| Crystal | Symmetry | Method | Remark | Result |
|---|---|---|---|---|
| Ba3Ni2O6 | I4/mmm | DFT-r2SCAN | the magnetic order is undecided | largest atomic magnetic moment 0.92 Bohr magnetons; saturation magnetic polarisation J_s 0.00 T; magnitude of the spin polarisation of the Fermi-level density of states 0.00 %; ferromagnetic stabilization energy relative to the lowest competing magnetic order -3 meV per magnetic atom |
| PbMo6S8 | R-3 | DFT-r2SCAN | the magnetic order is undecided | largest atomic magnetic moment 0.14 Bohr magnetons; saturation magnetic polarisation J_s 0.06 T; magnitude of the spin polarisation of the Fermi-level density of states 11 %; ferromagnetic stabilization energy relative to the lowest competing magnetic order 2 meV per magnetic atom |
| monoclinic Ti₃Fe₅P₄ | #6 | DFT-r2SCAN | - | largest atomic magnetic moment 2.75 Bohr magnetons; saturation magnetic polarisation J_s 0.00 T; magnitude of the spin polarisation of the Fermi-level density of states 0.00 %; ferromagnetic stabilization energy relative to the lowest competing magnetic order -26 meV per magnetic atom |
| monoclinic Ca₅VO₆ | #12 | r²SCAN+rVV10 | - | largest atomic magnetic moment 2.24 Bohr magnetons; saturation magnetic polarisation J_s 0.00 T; ferromagnetic stabilization energy relative to the lowest competing magnetic order -12 meV per magnetic atom |